First-principles data

With r2SCANh, we obtain for cubic perovskite rubidium calcium bromide a computed band gap of 5.49 eV.
With vdW-DF-cx, we obtain for VPtTe$_{4}$ [P2/m, monoclinic] a total magnetic moment per atom of 0.27 μB per atom.
With DFT-PBE, we obtain for WGe$_{2}$SiO$_{8}$ [Immm, orthorhombic] (+2.4% (001) biaxial strain) a cell volume per atom of 10.3 A^3/atom.
With DFT-PBEsol, we obtain for GeSi4C5 [P3m1] (remark: doubtful: it includes the strain energy of another functional's geometry) a formation energy of -0.12 eV/atom.
With PBE+D3(BJ), we obtain for NbWSe$_{3}$Te [P3m1, trigonal] (+2.25% (0001) biaxial strain) an electronic DOS in a window of about ±0.2 eV centered on the Fermi energy of 0.569 states/eV per atom, an elastic strain energy of 11.26 meV per atom and a mean in-plane stress σ$_{∥}$ (positive = tensile) of 3.904 GPa.
Calculations on aluminum (Al) with DFT-PBEsol yield a cell parameter a of 4.014 angstrom, a density of 2.770 g/cm^3 and a ⟨d$_{NN}$⟩ of 2.839 angstrom. In the lab, it shows a = 4.05 Å and a density of 2.7 g/cm³ (cast).
With rigid-ion Morse (force field), we obtain for Li$_{2}$Al$_{2}$SiGe$_{3}$O$_{12}$ [P1, triclinic] (+1.6% [100] uniaxial strain) an elastic strain energy of 1.221 meV per atom and a σ (uniaxial, tension positive) of 2.313 GPa.
With MACE-MPA-0 (machine-learned potential), we obtain for MgZnO$_{2}$ [R-3m, rhombohedral] (-1% [0001] uniaxial strain) a cell volume per atom of 9.9 A^3/atom.
With DFT-PBEsol, we obtain for Ru$_{2}$ZrN$_{3}$ [I4/mmm, tetragonal] a density of 9.001 g/cm^3, a ⟨d$_{NN}$⟩ of 2.086 angstrom, a cell parameter a of 3.052 angstrom and an avg. NN distance at the Ru site (6 neighbors) of 2.152 angstrom.
With PBE+U, we obtain for SrNiF$_{4}$ [Cmc2$_{1}$, orthorhombic] a formation energy of -3.28 eV/atom.
Calculations on CdMgSSe [P3m1, trigonal] (+1% (11-20) biaxial strain) with MACE-MPA-0 (machine-learned potential) yield an elastic strain energy of 1.138 meV per atom and a mean in-plane stress σ$_{∥}$ (positive = tensile) of 0.691 GPa.
Calculations on hexagonal lanthanum(III) chloride (P = 2 GPa) with DFT-r2SCAN yield a relative volume variation of -4.870 %.
Calculations on SrSnBr$_{4}$ [P4/nmm, tetragonal] with r2SCAN+rVV10 yield a computed E$_{g}$ (direct) of 3.187 eV.
Calculations on Rb$_{2}$Zn$_{3}$N$_{2}$Te [P6/mmm, hexagonal] with DFT (LDA) yield a formation energy of -0.26 eV/atom.
With DFT-PBEsol, we obtain for Pt$_{3}$NiSiGe$_{3}$ [Pm, monoclinic] a cell parameter a of 5.554 angstrom, a cell length b of 3.614 angstrom, a c-axis lattice parameter of 6.031 angstrom, a density of 12.21 g/cm^3, a ⟨d$_{NN}$⟩ of 2.419 angstrom and a β (conventional cell) of 90.21 degrees.
Calculations on an ultrathin sheet of ZrPtSe$_{3}$Te (in-plane strain: +2%, biaxial) with DFT (LDA) yield a computed band gap of 0.00 eV.
Calculations on Cu$_{2}$InGaO$_{4}$ [P-3m1, trigonal] (P = 9 GPa) with DFT-HSE06 yield a computed E$_{g}$ (direct) of 3.261 eV.
Calculations on Pb2CoCdO4 [P4/mmm] with DFT-PBEsol yield an electronic DOS in a window of about ±0.2 eV centered on the Fermi energy of 0.588 states/eV per atom and a spin polarization P close to the Fermi level of -58.93 %.
With PET-OMAD-S (machine-learned potential), we obtain for L12 Pt3Zn [Pm-3m] a min. optical phonon freq. at Γ (imag. as negative) of 110.8 cm-1.
With LDA+U, we obtain for MgTiS$_{3}$ [P4mm, tetragonal] (remark: doubtful) a m$_{e}$* of 0.60 m_0.
With DFT (LDA), we obtain for Tl2SiF6 [Fm-3m] a cell volume per atom of 14.9 A^3/atom.
With r2SCAN+D3(BJ), we obtain for Sn$_{4}$Se$_{5}$S$_{3}$ [P3m1, trigonal] a computed band gap of 0.94 eV.
With r2SCAN+rVV10, we obtain for Be$_{3}$CdO$_{4}$ [I-42m, tetragonal] an elastic modulus C$_{33}$ of 212.9 GPa, an elastic modulus C$_{44}$ of 107.9 GPa, a Poisson's ratio (Voigt–Reuss–Hill average) of 0.304, a longitudinal acoustic velocity (polycrystalline average) of 7.799 km/s, a transverse wave speed c$_{T}$ in a polycrystalline solid of 4.138 km/s and a Θ$_{D}$ (elastic) of 670.3 K.
With DFT-PBE, we obtain for HfWN$_{2}$ [P-6, hexagonal] (+1.5% (0001) biaxial strain) a cell volume per atom of 11.9 A^3/atom.
With DFT-PBE, we obtain for HfTiN$_{2}$ [P4/mmm, tetragonal] (+0.8% [110] uniaxial strain) an electronic DOS in a window of about ±0.2 eV centered on the Fermi energy of 0.411 states/eV per atom, a ⟨v$_{F}$⟩ of 7.365 10⁵ m/s, an elastic strain energy of 1.145 meV per atom and a σ (uniaxial, tension positive) of 4.221 GPa.
Calculations on SnSi$_{4}$CGe$_{4}$ [R3m, rhombohedral] with DFT-PBE yield a formation energy of 0.35 eV/atom.
With DFT-PBEsol, we obtain for CSi$_{5}$ [P3m1, trigonal] an electronic DOS in a window of about ±0.2 eV centered on the Fermi energy of 0.141 states/eV per atom, a G$_{VRH}$ of 55.76 GPa, an E$_{VRH}$ of 141.3 GPa, an elastic modulus C$_{11}$ of 153.3 GPa, an elastic modulus C$_{12}$ of 52.87 GPa and an elastic modulus C$_{13}$ of 67.00 GPa.
Calculations on bcc Fe [Im-3m] with rSCAN yield an electronic DOS in a window of about ±0.2 eV centered on the Fermi energy of 0.760 states/eV per atom, a ⟨v$_{F}$⟩ of 4.410 10⁵ m/s, a spin polarization P close to the Fermi level of -68.07 %, a G$_{VRH}$ of 61.93 GPa, an E$_{VRH}$ of 167.3 GPa and an elastic modulus C$_{11}$ of 229.4 GPa. Measurements on it find a shear modulus of 83 GPa (298 K), a Young's modulus of 197 GPa (refined iron) and a C11 of 237 GPa (α, bcc, single crystal, 298 K).
With EAM (force field), we obtain for Co$_{3}$NiPt$_{4}$ [Im-3m, cubic] a cell volume per atom of 12.4 A^3/atom.
With DFT-PBEsol, we obtain for SrBi$_{2}$TiO$_{6}$ [P4/mmm, tetragonal] a computed band gap of 0.00 eV.
Calculations on tetragonal Al1 Bi2 O6 Ti1 [P4/mmm] with SCAN yield an electronic DOS in a window of about ±0.2 eV centered on the Fermi energy of 0.284 states/eV per atom.
Calculations on Sr$_{2}$PbTiO$_{6}$ [P4mm, tetragonal] with DFT-PBEsol yield an orientationally averaged effective hole mass (harmonic average) of 1.433 m_0 and an energy difference ΔE with respect to the P4/mmm phase of -20.30 meV per atom.